Q: What does DFT-PBE give for TiTa3O8 (P2/m)?
A: The net spin moment is 0.05 μB/atom.

Q: What does DFT-r2SCAN give for the CsCl-type caesium hydride (110) surface (#221) (slab thickness = 21.8 Å)?
A: The ionization potential (IP) is 3.00 eV.

Task: estimate the rev-vdW-DF2 result for P(Se) in ordered WS1.75Se0.25 (#156) (1 out of 4).
Answer: calculated max. energy gap near E_F 0.510 eV and calculated ε(lowest unoccupied) − ε(highest occupied) 0.000 eV

Q: What does DFT-r2SCAN give for the (11-20) surface of RuNi (R-3m) (6.5 Å film)?
A: The average nearest-neighbor distance is 2.464 angstrom, the slab thickness between the outermost nuclei is 4.962 angstrom and the shortest interatomic distance is 2.429 angstrom.